Computed values

formula & space group & case & method & remark & result \\
\hline
anatase TiO$_{2}$ & - & Co atom occupying a Ti lattice site, spin magnetic moments of 3 and 2 μB in charge states +2 and +1, respectively, metastable in charge state +2 & HISS & the same atoms are lower as another defect; the host also self-traps holes; such values missed their lab check & vertical optical ionization energy, hole to the valence band, initial charge state +2 2.34 eV \\
monoclinic HfO$_{2}$ & - & Sn–C defect pair (Sn$_{Hf}$–C$_{O}$), 3-coordinate O site, mean O–Hf bond length 2.08 Å, spin-only moments 1 μB (charge +1) and 2 μB (charge 0) & DD-r²SCAN & one charge is never the lowest (negative U); the spin is unsure; such values missed their lab check & vertical photoionization energy for electron emission from charge state 0 5.60 eV \\
hexagonal La$_{2}$O$_{3}$ & - & Fe atom occupying a La lattice site, M$_{tot}$ = 7 μ_B at q = +2, M$_{tot}$ = 6 μ_B at q = +1 & r2SCAN & the spin is unsure; the host also self-traps holes; such energies were too low in their lab check & vertical optical ionization energy, hole to the valence band, initial charge state +2 0.91 eV \\
HfZrO4 & Pc & N on O's site, on the O site with 2 Hf + 2 Zr neighbours at a mean 2.19 Å, net spin 1 μB at charge 0 and 0 μB at charge -1, in a metastable form at charge 0 & r2SCAN & one charge is never the lowest (negative U); the host also self-traps holes; such energies were too low in their lab check & vertical optical ionization energy, hole to the valence band, initial charge state 0 2.01 eV \\
monoclinic Ga$_{2}$O$_{3}$ & - & Pb atom occupying a Ga lattice site, 6-coordinate Ga site, mean Ga–O bond length 2.00 Å, spin-only moments 0 μB (charge +1) and 1 μB (charge 0) & HSE06 & one charge is never the lowest (negative U); such energies were too low in their lab check & vertical photoionization energy for electron emission from charge state 0 2.03 eV \\
α-Al$_{2}$O$_{3}$ & #167 & Ta atom occupying an Al lattice site, M$_{tot}$ = 3 μ_B at q = -1, M$_{tot}$ = 2 μ_B at q = -2 & HISS & such values missed their lab check & vertical photoionization energy for electron emission from charge state -2 3.30 eV; vertical emission energy for recombination of a valence band hole with the defect in charge state -2 6.14 eV \\